Q: What does HSE06 hybrid DFT give for a (10-10) film of NaSrBi (about 7 Å thick (on the ordered crystal's own axes), with Ca for the outermost Sr)?
A: The electron affinity is 3.1 eV.

Task: estimate the HSE06 hybrid DFT result for the (11-20) surface of RbGaSbH in P3m1 (8.7 Å film).
Answer: ionization potential 4.4 eV

Task: estimate the DFT (PBEsol) result for a neutral O interstitial in Te4Tl4Zr in No. 12 (calculated in a cell of 27 atoms).
Answer: calculated widest gap near the Fermi level 0.770 eV and calculated gap between filled and empty levels 0.770 eV

Task: estimate the r2SCAN meta-GGA result for Sc6Fe3Zn3BC2 in C2/m.
Answer: formation energy -0.3 eV/atom

Task: estimate the HSE06 hybrid DFT result for NiPd2Si4 in No. 12.
Answer: density of states within about 0.4 eV of the Fermi level 0.281 states/eV per atom

Q: What does PET-MAD-S 1.6 (machine-learned potential) give for ordered Sr4As0.5P2.5 in No. 82?
A: The bulk modulus is 44 GPa.

Task: estimate the HSE06 hybrid DFT result for W substituting for Bi in MgBi2O6 in P42/mnm (1 in 8).
Answer: substitution energy -5.4 eV

Task: estimate the HSE12s result for the (311) surface of VRh3 in Pm-3m (4.5 Å film) (remark: doubtful: it includes the strain energy of another functional's geometry).
Answer: surface energy 2.4 J/m2

Task: estimate the r2SCAN meta-GGA result for the (110) surface of IrBi2 in C2/m (7.8 Å film) (remark: doubtful: it includes the strain energy of another functional's geometry).
Answer: surface energy 0.9 J/m2

Task: estimate the MS-PBEl result for a (001)-oriented surface of AsAuTe in No. 2 (12.1 Å thick).
Answer: work function 4.5 eV

Task: estimate the HSE06 hybrid DFT result for Cu8P in No. 139.
Answer: density of states within about 0.4 eV of the Fermi level 0.236 states/eV per atom

Q: What does HSE06 hybrid DFT give for AlCu2GaPd2Zr2 in No. 115?
A: The elastic constant C33 is 174.5 GPa, the elastic constant C44 is 57.99 GPa and the Poisson's ratio (Hill average) is 0.383.

Task: estimate the HSE12s+SOC result for a (110) surface slab of AuBiSr2 (thickness ~8 Å, As replacing the outermost Bi atoms).
Answer: electron affinity 2.7 eV

Task: estimate the HSE06 hybrid DFT result for HfSi2Ta2W in No. 42.
Answer: calculated band gap 0.0 eV

Task: estimate the DFT (PBEsol) result for BeHg2Te5Zn2 in No. 6.
Answer: formation energy -0.2 eV/atom

Q: What does DFT (PBEsol) give for a (10-10)-oriented surface of Ga3PdRh2Sc3 in No. 189 (18.6 Å thick)?
A: The work function is 3.9 eV.